{"compound": "KCr3Ir2S8", "space_group": "C2/m", "method": "HSE", "calculated smallest valence-to-conduction band separation at the same k-point [eV]": 1.79}